Calculated properties

A neutral Nb vacancy (next to 3 C and 3 N) in Nb3CN2 (space group P-6m2) (24-atom cell) was studied in DFT-r2SCAN, where its mean outward shift of the defect site's first shell of neighbours equals 0.116 Å and its largest shift of a host atom equals 0.138 Å.
Neutral V_{Li} in LiTi3S6 (space group P-3m1, #164) (supercell of 40 atoms) was studied in PBE+D3(BJ), where its mean outward shift of the defect site's first shell of neighbours equals -0.004 Å and its largest shift of a host atom equals 0.040 Å.
Within DFT-PBEsol, neutral V_{N} (site 2 of 2) in β-trisilicon tetranitride (supercell of 28 atoms) is found to have a mean outward shift of the defect site's first shell of neighbours of -0.104 Å and a largest shift of a host atom of 0.205 Å.
Neutral V_{Zr} in ordered Hf0.5Zr0.5C (space group R-3m, #166) (supercell of 28 atoms) was studied in DFT-PBE, where its mean outward shift of the defect site's first shell of neighbours equals 0.110 Å and its largest shift of a host atom equals 0.111 Å.
Within DFT-PBEsol, neutral V_{Si} in PtPdSi (space group I-4m2, #119) (supercell of 24 atoms) is found to have a mean outward shift of the defect site's first shell of neighbours of -0.035 Å and a largest shift of a host atom of 0.080 Å.
Neutral V_{C} (next to 6 Ta) in TiTaC2 (space group R-3m, #166) (supercell of 32 atoms) was studied in DFT-PBEsol, where its mean outward shift of the defect site's first shell of neighbours equals 0.023 Å and its largest shift of a host atom equals 0.049 Å.
Neutral V_{Ti} in titanium monosilicide (space group Cmmm, #65) (supercell of 32 atoms) was studied in DFT-PBE, where its mean outward shift of the defect site's first shell of neighbours equals -0.063 Å and its largest shift of a host atom equals 0.142 Å.
Within DFT-PBEsol, neutral Ge_{Si} (site 1 of 2) in ordered Sn0.25Ge0.25Si0.5O2 (space group Cmm2, #35) (supercell of 24 atoms) is found to have a mean outward shift of the defect site's first shell of neighbours of 0.069 Å and a largest shift of a host atom of 0.086 Å.
A neutral In-on-Sc antisite in ScInN2 (space group Pmn21) (32-atom cell) was studied in DFT-r2SCAN, where its mean outward shift of the defect site's first shell of neighbours equals 0.062 Å and its largest shift of a host atom equals 0.082 Å.
A neutral In vacancy in delafossite AgInO2 (space group R-3m) (28-atom cell) was studied in DFT-PBE, where its mean outward shift of the defect site's first shell of neighbours equals 0.274 Å and its largest shift of a host atom equals 0.275 Å.
Within DFT-PBE, neutral V_{N} (site 2 of 3) in ordered W0.8Mo0.2N (space group P-6m2, #187) (supercell of 40 atoms) is found to have a mean outward shift of the defect site's first shell of neighbours of -0.052 Å and a largest shift of a host atom of 0.115 Å.
A neutral Si-on-Ge antisite (site 11 of 11) in Ge11Si (space group P1) (24-atom cell) was studied in DFT-PBE, where its mean outward shift of the defect site's first shell of neighbours equals -0.039 Å and its largest shift of a host atom equals 0.047 Å.
Within DFT-PBEsol, neutral Au_{Ca} in Ca2AuAs (space group Immm, #71) (-3% biaxial epitaxial strain on (110) (ordered-phase indexing), 32-atom simulation cell) is found to have a mean outward shift of the defect site's first shell of neighbours of -0.070 Å and a largest shift of a host atom of 0.177 Å.
Neutral V_{Y} (site 1 of 2) in ordered YSc1.5In0.5N3 (space group Cm, #8) (supercell of 24 atoms) was studied in DFT-PBE, where its mean outward shift of the defect site's first shell of neighbours equals 0.140 Å and its largest shift of a host atom equals 0.170 Å.
Within DFT-PBEsol, neutral V_{N} in TaMoN2 (space group P-3m1, #164) (supercell of 36 atoms) is found to have a mean outward shift of the defect site's first shell of neighbours of 0.016 Å and a largest shift of a host atom of 0.019 Å.
Within DFT-r2SCAN, neutral Hf_{Mg} (4-fold site) in ordered Mg2Hf0.5Zr0.5O4 (space group C2/m, #12) (supercell of 28 atoms) is found to have a mean outward shift of the defect site's first shell of neighbours of -0.054 Å and a largest shift of a host atom of 0.209 Å.
Within DFT-r2SCAN, a neutral As vacancy (site 2 of 3) in In5PAs3Sb (space group Cm) (30-atom cell) is found to have a mean outward shift of the defect site's first shell of neighbours of -0.291 Å and a largest shift of a host atom of 0.864 Å.
Neutral Ge_{Si} (next to 1 Ge and 3 Si) in ordered Si0.5Ge0.5 (space group P3m1, #156) (supercell of 24 atoms) was studied in DFT-PBE, where its mean outward shift of the defect site's first shell of neighbours equals 0.039 Å and its largest shift of a host atom equals 0.047 Å.
Neutral V_{Mg} (site 1 of 2) in ordered MgGe0.5Si0.5O3 (space group R3, #146) (supercell of 40 atoms) was studied in DFT-PBE, where its mean outward shift of the defect site's first shell of neighbours equals 0.090 Å and its largest shift of a host atom equals 0.174 Å.
Neutral Sc_{Al} (site 2 of 2) in Sc3InAl2N6 (space group C2, #5) (supercell of 36 atoms) was studied in DFT-r2SCAN, where its mean outward shift of the defect site's first shell of neighbours equals 0.082 Å and its largest shift of a host atom equals 0.088 Å.
Neutral V_{S} (next to 3 Ta) in TaMoS4 (space group P-6m2, #187) (supercell of 24 atoms) was studied in PBE+D3(BJ), where its mean outward shift of the defect site's first shell of neighbours equals 0.141 Å and its largest shift of a host atom equals 0.301 Å.
Within DFT-PBE, neutral B_{Si} in Ti6BSi2 (space group P-62m, #189) (supercell of 27 atoms) is found to have a mean outward shift of the defect site's first shell of neighbours of -0.083 Å and a largest shift of a host atom of 0.091 Å.
A neutral N vacancy (site 4 of 4) in Ge3Si3N8 (space group C2) (28-atom cell) was studied in DFT-PBEsol, where its mean outward shift of the defect site's first shell of neighbours equals -0.064 Å and its largest shift of a host atom equals 0.159 Å.
A neutral S vacancy (site 1 of 4) in HfSSe (space group P3m1) (36-atom cell) was studied in PBE+D3(BJ), where its mean outward shift of the defect site's first shell of neighbours equals 0.341 Å and its largest shift of a host atom equals 0.359 Å.
Within DFT-PBEsol, neutral V_{Hf} in ordered Hf0.5Zr0.5O2 (space group I4_1/a, #88) (supercell of 24 atoms) is found to have a mean outward shift of the defect site's first shell of neighbours of 0.137 Å and a largest shift of a host atom of 0.184 Å.
Within DFT-PBE, neutral Zr_{Ti} in ordered Zr0.5Ti0.5GeSi (space group F222, #22) (supercell of 36 atoms) is found to have a mean outward shift of the defect site's first shell of neighbours of 0.047 Å and a largest shift of a host atom of 0.061 Å.
Neutral Hg_{Te} in ordered HgSe0.5Te0.5 (space group P3m1, #156) (supercell of 36 atoms) was studied in DFT-PBEsol, where its mean outward shift of the defect site's first shell of neighbours equals 0.115 Å and its largest shift of a host atom equals 0.340 Å.
Neutral V_{I} (2-fold site) in potassium iododichloride (space group P2_1/c, #14) (supercell of 32 atoms) was studied in DFT-PBEsol, where its mean outward shift of the defect site's first shell of neighbours equals 0.467 Å and its largest shift of a host atom equals 0.804 Å.
A neutral Al vacancy (site 3 of 6) in Al3AsSb2 (space group P3m1) (48-atom cell) was studied in DFT-PBE, where its mean outward shift of the defect site's first shell of neighbours equals -0.219 Å and its largest shift of a host atom equals 0.261 Å.
Neutral V_{Hg} in CdHgZnTe3 (space group P3m1, #156) (supercell of 24 atoms) was studied in DFT-PBEsol, where its mean outward shift of the defect site's first shell of neighbours equals -0.302 Å and its largest shift of a host atom equals 0.306 Å.
A neutral Si-on-Ge antisite (next to 4 Ge) in Ge2Si3 (space group Cm) (30-atom cell) was studied in DFT-PBEsol, where its mean outward shift of the defect site's first shell of neighbours equals -0.041 Å and its largest shift of a host atom equals 0.042 Å.
A neutral Te vacancy in PbSnSTe (space group R3m) (28-atom cell) was studied in DFT-PBEsol, where its mean outward shift of the defect site's first shell of neighbours equals -0.151 Å and its largest shift of a host atom equals 0.472 Å.